First-principles data

molybdenite (MoS2) (space group P63/mmc), vacancy-selenium pair (Va(S)–Se(S)), 2H polytype, at the measured lattice, charge 0, atom: Se with 3 Mo at 2.51 to 2.55 Å and 3 S at 3.10 to 3.21 Å, part of the defect by r2SCAN meta-GGA => QTAIM atomic charge of Se in the ground state -0.43 e